When an m-ZrO2 (111) slab in vacuum (P21/c, 5 cation layers) (49 Å² surface cell with 4 O chemisorbed on each side of the slab in a peroxide configuration) is calculated with LDA on r2SCAN+rVV10 geometries (remark: not checked against measurements), the surface energy (mean of both faces, relative to the crystal and free O2 at 0 K) is 1.53 J/m², the energy relative to the bulk monoclinic (P21/c) phase and free O2 at 0 K is 473.2 meV per cation, the energy change from the bare film (per O added as a peroxide, taking up O2, negative if favorable) is 0.012 eV and the magnitude of the difference between its faces' vacuum levels is 0.00 eV.

We ran transition-state theory on r2SCAN+rVV10 (no better than guessing on published processes) on the initial uptake of bis(ethylcyclopentadienyl)ruthenium after the inhibitor (dimethylamino)trimethylsilane (100 Pa; a layer with a one-molecule gap in each cell wherever it stays, which leaves SiOCH with none) on amorphous WO3 with 4.1 OH per nm² (a model of tungsten's native oxide) versus methylated amorphous SiO2 (a model of SiOCH), with 2.8 Si-CH3 and 1.4 OH per nm² (precursor pressure at the surface 10 Pa) (remark: this method missed its lab check on sticking probabilities; first steps on ideal surfaces, not a film's selectivity; one patch of a glass that a learned potential made; the slab may have a lower form; this approach missed its lab check on selectivity; uptake on SiOCH may be too high; uptake on oxidised W may be too low) and found that its log10 of the uptake rate on oxidised W over that on SiOCH (250 °C) is -5.2 and its log10 of the uptake rate on oxidised W over that on SiOCH (350 °C) is -5.3.

When a Cl atom (bonded to Si of the surface) of reacted ClF3 (split into Cl (on Si) and 3 × F (on Si)) on Si(100)-(2×1) with one OH and one H coadsorbed on each dimer in a non-alternating arrangement along the row (coverage 0.85 × 10¹⁴ cm⁻²) is calculated with HSE06 ΔSCF on r2SCAN+rVV10 geometries (remark: other products may be lower), the core-level Cl 2p3/2 binding energy (from the vacuum level of the adsorbate-free surface, calibrated to one measured line) is 204.19 eV.

When NaCl-type yttrium monotelluride (cell and coordinates from the r²SCAN meta-GGA) is calculated with r²SCAN (remark: without dispersion, so weakly bound layers or chains may lie too far apart; the lattice has imaginary phonons at 295 K in one or more functionals), the product ρλ of resistivity and mean free path (constant mean free path) is 12.1 ×10⁻¹⁶ Ω m².

We ran RPBE on rescaled r2SCAN geometries on H interstitial migration in tetragonal iridium dioxide (IrO2) [P42/mnm] (remark: not checked against measurements) and found that its migration barrier for diffusion in three dimensions (without zero-point energy) is 1.66 eV and its migration barrier for diffusion in three dimensions (with zero-point energy from r2SCAN) is 1.58 eV.

We ran r2SCAN with HSE06 band edges + a polaron self-interaction correction on K substituting for Ga in beta-gallia [C2/m] (4i lattice site bonded to 6 O, mean bond length 2.00 Å, best-case growth environment, elemental-referenced chemical potentials of -2.65 eV (K) and -3.57 eV (Ga)) (remark: a lower state may be missing; not converged with the cell's size; not checked against measurements) and found that its formation energy with Fermi level at valence band top (charge -1) is 7.41 eV.

When the reaction RhO(EtCp)* → Rh(EtCp)* + O* on Rh(111) is calculated with RPBE//rev-vdW-DF2 (remark: this method puts whole depositions too far uphill), the reaction energy (each species adsorbed separately) is -0.34 eV.

We ran GGA-PBEsol on a vacancy on Ge's site in rutile germanium oxide (net charge -4 e) (remark: a lower structure may have been missed; this charge state may not be the stable one) and found that its distance from the vacant site to O (the 6 nearest O) is 1.99 Å.